With phonons at Γ and the response to a field (r2SCAN+rVV10), we obtain for tetragonal Hg₂CdZnS₄ in I4̄2m, no. 121 (temperature: 600, bands: hse06, carriers: holes, doping: 19) a static permittivity, as AMSET was given it of 14.9 and a polar phonon's effective energy of 21 meV.
With phonons at Γ and the response to a field (r2SCAN+rVV10), we obtain for triclinic Rh₃IrS₆ in P1̄, no. 2 (temperature: 900, bands: hse06, carriers: holes, doping: 19) a static permittivity, as AMSET was given it of 21.1 and a polar phonon's effective energy of 28 meV.
With phonons at Γ and the response to a field (r2SCAN+rVV10), we obtain for cubic ordered CdTe₀.₈₇₅Se₀.₁₂₅ in F4̄3m, no. 216 a static permittivity, as AMSET was given it of 10.5 and a polar phonon's effective energy of 21 meV.
Calculations on cubic Sr₂Ge (distrontium germanide) in Fm3̄m, no. 225 (temperature: 600, bands: hse06, carriers: electrons, doping: 19) with phonons at Γ and the response to a field (r2SCAN) yield a static permittivity, as AMSET was given it of 16.2 and a polar phonon's effective energy of 20 meV.
Calculations on Ag2HgSiTe4 in I-4 (temperature: 600, bands: hse06, carriers: holes, doping: 19) with phonons at Γ and the response to a field (r2SCAN) yield a static permittivity, as AMSET was given it of 15.5 and a polar phonon's effective energy of 10 meV.
With phonons at Γ and the response to a field (r2SCAN+rVV10), we obtain for tetragonal ordered GaSb₀.₅P₀.₅ in I4̄2d, no. 122 (temperature: 600, bands: hse06, carriers: electrons, doping: 19) a static permittivity, as AMSET was given it of 13.8 and a polar phonon's effective energy of 39 meV.
With phonons at Γ and the response to a field (r2SCAN), we obtain for BiO2 in C2/c a static permittivity, as AMSET was given it of 26.2 and a polar phonon's effective energy of 48 meV.
Calculations on cubic LiZrPdIn in F4̄3m, no. 216 (temperature: 600, bands: hse06, carriers: holes, doping: 19) with phonons at Γ and the response to a field (r2SCAN) yield a static permittivity, as AMSET was given it of 27.8 and a polar phonon's effective energy of 26 meV.